Simulation summary

HSE06 predicts that LiLuS2 in R-3m has an electron effective mass m* of 0.42 m0.
r2SCAN+rVV10 predicts that Ru7Co in P-6m2 has a total magnetic moment per atom of 0.22 μ_B/atom.
r2SCAN+D3(BJ)-ATM predicts that HfZrB4 in P6/mmm (-2% biaxial strain in the (10-10) plane) has an electronic DOS in a window of about ±0.2 eV centered on the Fermi energy of 0.096 states/eV per atom, a ΔE vs. the undeformed cell of 16.55 meV/atom and a mean in-plane stress σ∥ (positive = tensile) of -13.76 GPa.
LDA gives Ir1 Mn1 in P4/mmm (+1% biaxial strain in the (001) plane) a total magnetic moment per atom of 0.00 μ_B/atom.
r²SCAN predicts that S2 Zr1 in Fd-3m has a V/N of 23.8 A^3/atom.
r²SCAN predicts that Ag1 Cu3 Te4 Ti1 in I222 (-1.6% biaxial strain in the (001) plane) has an a of 5.902 angstrom, a unit-cell parameter b of 6.135 angstrom, a cell parameter along the c axis of 12.21 angstrom, a calculated density of 6.435 g/cc, a nearest-neighbor distance averaged over all atoms of 2.577 angstrom and a smallest first-neighbour distance of titanium of 2.674 angstrom.
PET-MAD-S 1.6 (machine-learned potential) predicts that Ni3AgSb2Bi in Cm (-1.5% uniaxial strain along [001]) has a V/N of 18.2 A^3/atom.
PBEsol+SOC predicts that Cu1 Mn1 Rb1 Te2 in I-4m2 has a largest on-site spin moment of 4.119 Bohr magnetons and a maximum absolute local orbital moment of 0.034 Bohr magnetons.
HSE06 predicts that Fe9 Se10 in P-1 (remark: doubtful: it includes the strain energy of another functional's geometry) has a ΔHf of -0.34 eV/atom.
DD-RSH-CAM gives Al2 N3 Sc1 in Amm2 a calculated minimum direct band gap of 3.835 eV.
HSE06 predicts that Ag1 Mn1 S4 Ti1 in Imma (-1.5% biaxial strain in the (001) plane) (remark: doubtful) has a calculated minimum direct band gap of 0.372 eV.
MACE-MPA-0 (machine-learned potential) predicts that UFe2P2 in P4/nmm (+1.5% biaxial strain in the (001) plane) (remark: without LO-TO splitting) has a highest phonon wavenumber at q = 0 (without LO–TO splitting) of 360 cm-1.
SevenNet-l3i5 (machine-learned potential) gives C1 O2 in P4_2/mnm a ΔHf of -0.07 eV/atom.
HSE06 predicts that Hf1 Ir1 Li1 Sn1 in F-43m has a wavenumber of the lowest-lying optical phonon at the Brillouin zone centre (negative if imaginary) of 152.3 cm-1.
rSCAN predicts that WMn2In in P4/mmm has a calculated bandgap of 0.00 eV.
vdW-DF2 predicts that S8 Sn1 Ta1 Ti1 V1 in P2/m has a total magnetic moment per atom of 0.15 μ_B/atom.
M06-HF predicts that C4 Hf1 Si3 in Amm2 (Amm2 order) has a median of the optical transition energies of 11.71 eV.
r2SCAN-L predicts that Al3 Nb2 Pt1 in P6_3/mmc (remark: doubtful: it includes the strain energy of another functional's geometry) has a ΔHf of -0.72 eV/atom.
HSE06 predicts that Ag3 Au3 In5 Sn1 in P3m1 (remark: doubtful) has an electronic DOS in a window of about ±0.4 eV centered on the Fermi energy of 0.371 states/eV per atom.
r²SCAN predicts that LiTlTiF6 in P312 has a V/N of 15.6 A^3/atom.
GGA-PBEsol predicts that Hg1 Mn1 Te2 in P3m1 (on the lattice of HgZnTe2) has an electronic DOS in a window of about ±0.2 eV centered on the Fermi energy of 0.246 states/eV per atom, a ⟨vF⟩ of 2.583 10⁵ m/s, a spin polarisation near the Fermi level of -36.24 % and a largest on-site spin moment of 4.165 Bohr magnetons.
LDA predicts that Cd1 Cs4 Sn2 Zn1 in C2/m (remark: doubtful: the gap is so narrow that the bands may be inverted) has an electron effective mass m* of 0.34 m0.
BEEF-vdW predicts that Fe2Co5Ni3 in P3m1 has an electronic DOS in a window of about ±0.2 eV centered on the Fermi energy of 0.999 states/eV per atom, a spin polarisation near the Fermi level of -69.09 % and a largest on-site spin moment of 2.466 Bohr magnetons.
r²SCAN predicts that Co4 Ga3 V1 in P4/mmm (remark: doubtful) has a total magnetic moment per atom of 0.39 μ_B/atom.